ZrNb₂IrSi₄ (space group Pm, monoclinic) / DFT-LDA / density of states within about 0.2 eV of the Fermi energy 0.568 states/eV per atom
WN (space group P-62m, hexagonal) / DFT (PBEsol) / density of states within about 0.2 eV of the Fermi energy 0.816 states/eV per atom
Co₂PtNi₅ (space group P4/mmm, tetragonal) / DFT (PBEsol) / density of states within about 0.2 eV of the Fermi energy 1.421 states/eV per atom / near-E_F spin polarization -76.84 % / maximum site-projected spin moment 1.831 Bohr magnetons
cubic perovskite KBiO₃ / rSCAN / density of states within about 0.2 eV of the Fermi energy 0.315 states/eV per atom
Hf₄PtSi₃ (space group Pm, monoclinic) / WC / density of states within about 0.2 eV of the Fermi energy 0.585 states/eV per atom
AuAgHg₂ (space group Fm-3m, cubic), keeping the AuAgGa₂ lattice / DFT (PBE) / density of states within about 0.2 eV of the Fermi energy 0.283 states/eV per atom / second-order elastic constant C11 145.2 GPa / second-order elastic constant C12 148.8 GPa / second-order elastic constant C44 48.64 GPa
MoReS₂Se₂, atomically thin sheet / DFT (PBEsol) / density of states within about 0.2 eV of the Fermi energy 0.473 states/eV per atom
Fe₃Sb (space group Pm-3m, cubic) / DFT (PBEsol) / density of states within about 0.2 eV of the Fermi energy 1.192 states/eV per atom / average electron speed at the Fermi level 2.498 10⁵ m/s / near-E_F spin polarization -39.38 % / shear modulus (VRH average) 45.65 GPa / E_VRH 122.5 GPa / second-order elastic constant C11 158.7 GPa